DFT results

Within PBE, Ge$_2$O$_6$SnZr (#38) is found to have an orientationally averaged effective hole mass (harmonic average) of 1.237 m0.
Within PBE, a free-standing 2D crystal of AlHO$_2$ (remark: doubtful: the differences between the cells may be largely numerical noise or rounding) is found to have an orientationally averaged effective hole mass (harmonic average) of 0.771 m0.
Within PBE, bismuth(III) fluoride (BiF$_3$) (#221) is found to have an orientationally averaged effective hole mass (harmonic average) of 0.285 m0, a modulus of rigidity (Hill average) of 22.50 GPa, an isotropic Young's modulus in the Voigt–Reuss–Hill (VRH) scheme of 60.35 GPa, an elastic modulus C$_{11}$ of 164.6 GPa and an elastic modulus C$_{12}$ of 12.56 GPa.
Within PBE, ordered ZnS$_{0.5}$Se$_{0.5}$ (#156) is found to have an orientationally averaged effective hole mass (harmonic average) of 0.321 m0.
AgSbTi2O6 (R3) (-2.25% biaxial strain in the (0001) plane) was studied in PBEsol, where its orientationally averaged effective hole mass (harmonic average) equals 1.427 m0.
Within LDA, CdMg$_6$Se$_8$Zn (#12) (remark: doubtful) is found to have an orientationally averaged effective hole mass (harmonic average) of 0.606 m0.
Within r2SCAN, ordered Mg$_{0.375}$Zn$_{0.625}$O (#6) (+2% uniaxial strain along [001], other dimensions held) is found to have an orientationally averaged effective hole mass (harmonic average) of 0.940 m0, a strain energy of 2.874 meV atom⁻¹ and a tension-positive uniaxial stress of 3.979 GPa.
Within PBEsol, Ag3AsSe3 (R3c) (+1.5% biaxial strain in the (0001) plane, other dimensions held) is found to have an orientationally averaged effective hole mass (harmonic average) of 0.394 m0, a strain energy of 2.498 meV atom⁻¹ and a ⟨σ$_∥$⟩ (tension positive) of 1.233 GPa.
Within rev-vdW-DF2, GeMgO$_4$Sn$_2$ (#8) is found to have an orientationally averaged effective hole mass (harmonic average) of 1.467 m0.
AlInN$_4$Y$_2$ (#119) was studied in MS2, where its orientationally averaged effective hole mass (harmonic average) equals 0.790 m0.
Within mBJ, Al5P2As3 (R3m) is found to have an orientationally averaged effective hole mass (harmonic average) of 0.369 m0.
In4SSeTe2 (P3m1, #156) (-1.5% biaxial strain in the (0001) plane) was studied in PBE+D3(BJ), where its orientationally averaged effective hole mass (harmonic average) equals 0.211 m0, its strain energy equals 3.049 meV atom⁻¹ and its ⟨σ$_∥$⟩ (tension positive) equals -1.048 GPa.